DFT results

At the r2SCAN+D3(BJ)-ATM level, AgRuTi$_{4}$ (P4/mmm, No. 123) shows a density of states within about 0.2 eV of the Fermi level of 0.516 states/eV per atom. At the r2SCAN meta-GGA level, C$_{3}$HfNbTa (P4mm, No. 99) shows a lattice constant a of 3.204 Å and a lattice constant c of 13.54 Å. According to TASK, zinc-site iron (4-fold site) in ordered inverse spinel zinc orthotitanate (sublattice concentration 1/8) has a net spin moment of the cell of 4 μB and a largest spin moment on one atom of 3.731 μB. According to AM05, the Fe$_{4}$Ni$_{5}$Pd$_{4}$ (100) surface (I4/m, No. 87) (4.7 Å slab) has a density of states within about 0.2 eV of the Fermi level of 0.782 states/eV per atom and a largest spin moment on one atom of 3.194 μB. At the PET-OMat-S (machine-learned potential) level, FeNiPdPt (R3m, No. 160) shows a bulk modulus of 162 GPa. According to r2SCAN meta-GGA, Ti$_{2}$W$_{5}$ (Fmmm, No. 69) has a density of states within about 0.4 eV of the Fermi level of 0.797 states/eV per atom. According to HSE06 hybrid DFT, IrPdTa$_{10}$ (P-1, No. 2) has a volume of 17.3 Å³ per atom. According to HSE12s+SOC, the Ba$_{2}$CaMoO$_{6}$ (010) surface (C2/m, No. 12) (8.8 Å slab) has an ionization potential of 6.37 eV.